Calculated properties

1. NbMo3Se2Te6 [P3m1]: rVV10 lowest optical phonon frequency at Γ (imaginary shown as negative) 13.86 cm-1
2. Ca2O8Sn3 [C2/m, no. 12], +1% uniaxial strain along [010]: HSE06 theoretical lowest direct bandgap 4.538 eV